Computed values

Formula; Symmetry; Theory; Volume [Å³ per atom]
Rb₂ReF₆ (rubidium rhenium fluoride); P3̄m1, trigonal; DFT-r2SCAN; 16.5
TaMgLaBaO₆; F4̄3m, cubic; DFT-r2SCAN; 13.0
K₂LiScP₂ (potassium lithium scandium phosphide); P4̄m2, tetragonal; r2SCANh; 24.6
TiReB (titanium rhenium boride); Cmcm, orthorhombic; DFT-PBE; 11.8